Simulation summary

Q: What does r2SCAN meta-GGA give for RhCu7Al6 (space group P3m1, no. 156)?
A: The theoretical density is 6.33 g/cc, the signed distance to the hull of all other phases (positive above) is 42 meV per atom, the atomization energy per atom is 4.22 eV atom⁻¹ and the total DOS at the Fermi energy is 0.22 per eV per atom.

Task: estimate the r²SCAN+rVV10 result for Sr4Bi2O (space group I4/mmm, no. 139).
Answer: theoretical density 5.96 g/cc, signed distance to the hull of all other phases (positive above) -72 meV per atom and atomization energy per atom 3.97 eV atom⁻¹

Task: estimate the r2SCAN meta-GGA result for Li3BaCaPN4 (space group Cc, no. 9).
Answer: theoretical density 3.89 g/cc, signed distance to the hull of all other phases (positive above) 29 meV per atom and atomization energy per atom 4.09 eV atom⁻¹

Q: What does r2SCAN meta-GGA give for NaLa2Zr3 (space group P-3m1, no. 164)?
A: The theoretical density is 5.55 g/cc, the atomization energy per atom is 4.18 eV atom⁻¹ and the total DOS at the Fermi energy is 1.096 per eV per atom.

Q: What does r2SCAN meta-GGA give for YPtIn (space group P-62m)?
A: The theoretical density is 10.18 g/cc, the signed distance to the hull of all other phases (positive above) is -72 meV per atom, the atomization energy per atom is 5.19 eV atom⁻¹ and the total DOS at the Fermi energy is 0.81 per eV per atom.

Task: estimate the optB86b-vdW result for Ru11ReO47Br (space group P1).
Answer: theoretical density 3.65 g/cc and signed distance to the hull of all other phases (positive above) 32 meV per atom

Q: What does r2SCAN meta-GGA give for Er4WN4 (space group P4/nmm, no. 129)?
A: The theoretical density is 11.79 g/cc, the signed distance to the hull of all other phases (positive above) is 54 meV per atom and the total DOS at the Fermi energy is 0.11 per eV per atom.

Task: estimate the r2SCAN meta-GGA result for LuHfTaN4 (space group P2_1, no. 4).
Answer: theoretical density 11.71 g/cc, signed distance to the hull of all other phases (positive above) -24 meV per atom and atomization energy per atom 7.13 eV atom⁻¹

Q: What does r2SCAN meta-GGA give for Sc5Hf4N6 (space group R-3m, no. 166)?
A: The theoretical density is 8.31 g/cc, the signed distance to the hull of all other phases (positive above) is 31 meV per atom, the atomization energy per atom is 6.68 eV atom⁻¹ and the total DOS at the Fermi energy is 0.15 per eV per atom.

Q: What does r²SCAN+U give for Sr3PbMn4O10 (space group Pmn2_1, no. 31)?
A: The theoretical density is 6.15 g/cc.

Task: estimate the r2SCAN meta-GGA result for Co3(BO3)2 kotoite.
Answer: theoretical density 4.72 g/cc and atomization energy per atom 5.75 eV atom⁻¹

Q: What does r2SCAN meta-GGA give for Lu15W8MoO48 (space group P1, no. 1)?
A: The theoretical density is 9.62 g/cc, the signed distance to the hull of all other phases (positive above) is 14 meV per atom, the atomization energy per atom is 6.96 eV atom⁻¹ and the total DOS at the Fermi energy is 0.00 per eV per atom.

Q: What does r2SCAN meta-GGA give for Fe9Al (space group P4/mmm, no. 123)?
A: The theoretical density is 7.37 g/cc, the signed distance to the hull of all other phases (positive above) is 31 meV per atom, the atomization energy per atom is 4.61 eV atom⁻¹ and the total DOS at the Fermi energy is 0.59 per eV per atom.

Q: What does r²SCAN+rVV10 give for KInTe2 (space group R3m, no. 160)?
A: The theoretical density is 4.38 g/cc, the signed distance to the hull of all other phases (positive above) is 261 meV per atom, the atomization energy per atom is 2.76 eV atom⁻¹ and the total DOS at the Fermi energy is 0.19 per eV per atom.

Q: What does r2SCAN meta-GGA give for HfTiSiS2 (space group P4/nmm)?
A: The theoretical density is 6.39 g/cc, the signed distance to the hull of all other phases (positive above) is 66 meV per atom, the atomization energy per atom is 5.68 eV atom⁻¹ and the total DOS at the Fermi energy is 0.38 per eV per atom.

Q: What does r2SCAN meta-GGA give for Sr8O7(O2) (space group Immm, no. 71)?
A: The theoretical density is 4.86 g/cc and the atomization energy per atom is 5.12 eV atom⁻¹.

Task: estimate the r2SCAN meta-GGA result for Ni6IrZn3Ga2 (space group P-3m1, no. 164).
Answer: theoretical density 10.12 g/cc, signed distance to the hull of all other phases (positive above) 106 meV per atom, atomization energy per atom 3.96 eV atom⁻¹ and total DOS at the Fermi energy 0.51 per eV per atom

Task: estimate the r²SCAN+rVV10 result for MnV4O8(AsO4)3 (space group P-4, no. 81).
Answer: theoretical density 4.16 g/cc, signed distance to the hull of all other phases (positive above) 53 meV per atom and atomization energy per atom 5.10 eV atom⁻¹

Task: estimate the r2SCAN meta-GGA result for ScHfZrFe5Co (space group P-3m1, no. 164).
Answer: theoretical density 8.28 g/cc, signed distance to the hull of all other phases (positive above) 9 meV per atom, atomization energy per atom 5.14 eV atom⁻¹ and total DOS at the Fermi energy 0.56 per eV per atom

Q: What does r²SCAN+U give for Lu2Co(SO4)2(TeO3)2 (space group P-1)?
A: The theoretical density is 5.31 g/cc and the signed distance to the hull of all other phases (positive above) is -26 meV per atom.

Task: estimate the r²SCAN+U result for rutile MoO2 (space group P4_2/mnm, no. 136).
Answer: theoretical density 6.13 g/cc, signed distance to the hull of all other phases (positive above) -94 meV per atom and total DOS at the Fermi energy 0.10 per eV per atom
Experiment gives MoO2 (P21/c) a density of 6.4 g/cm³ (283 K).

Q: What does r2SCAN meta-GGA give for InAlI3 (space group P2_1/c, no. 14)?
A: The theoretical density is 4.17 g/cc, the signed distance to the hull of all other phases (positive above) is 27 meV per atom and the atomization energy per atom is 2.59 eV atom⁻¹.

Q: What does r²SCAN+rVV10 give for Bi13Te12Se4Cl8 (space group R-3m, no. 166)?
A: The theoretical density is 6.66 g/cc, the signed distance to the hull of all other phases (positive above) is 28 meV per atom, the atomization energy per atom is 2.85 eV atom⁻¹ and the total DOS at the Fermi energy is 0.15 per eV per atom.

Q: What does r2SCAN meta-GGA give for VBO4 (space group C222_1, no. 20)?
A: The theoretical density is 2.53 g/cc, the signed distance to the hull of all other phases (positive above) is 21 meV per atom and the atomization energy per atom is 6.19 eV atom⁻¹.